With r2SCAN, we obtain for trigonal ordered Ge0.25Si0.75O2 (P312, No. 149) a relative energy vs. P3 ordering of -0.696 meV atom⁻¹.